formula & system & theory & remark & energy of the transition state less that on the clean surface, both relative to the gas [eV] \\
\hline
the reaction CH3OH* → CH3O* + H* on Mo(110) precovered with 2.9 (CH3)3CN per nm² & 1.75 nm² cell & RPBE//rev-vdW-DF2 & the clean surface's cell may differ in width & 0.63 \\
reaction Rh(acac)(cod)* → Rh(CH3C(O)CHC(CH2)O)(cod)* + H* on Rh(211) precovered with 4.5 Si per nm² & 1.78 nm² cell, acac: acetylacetonate, cod: 1,5-cyclooctadiene & RPBE//rev-vdW-DF2 & the clean surface was searched harder than the layer; it binds differently on the clean surface & 0.14 \\
reaction Ir(cod)(Cp)* + O* → Ir(cyclo[CCHCHCHCH])(cod)* + OH* on Ir(111) precovered with 7.4 O per nm² & 1.61 nm² cell, cod: 1,5-cyclooctadiene & r2SCAN+rVV10//rev-vdW-DF2 & the same calculation in rev-vdW-DF2 missed its lab check on clean surfaces' barriers; a lower path, on which other bonds change too, may exist; the clean surface's cell may differ in width; the clean surface's value is doubtful & 0.42 \\
the reaction CH3CH(CH3)OH* → CH3CH(CH3)O* + H* on Ru(0001) precovered with 2.9 CH2CHCH2 per nm² & 1.02 nm² cell & r2SCAN+rVV10//rev-vdW-DF2 & the same calculation in rev-vdW-DF2 missed its lab check on clean surfaces' barriers; it binds differently on the clean surface & 0.00 \\
SiH3CH3* dissociation into SiH2CH3* and H* on Si-terminated CoSi2(111) with 9.9 preadsorbed Cl atoms per nm² & A = 1.12 nm² & r2SCAN+rVV10//rev-vdW-DF2 & the same calculation in rev-vdW-DF2 missed its lab check on clean surfaces' barriers; the layer has a lower arrangement that the search missed; the surface itself rearranges; the layer rearranges into a higher form than its reference, and a lower one may exist; may include a further rebuilding of the surface; it binds differently on the clean surface & 2.13 \\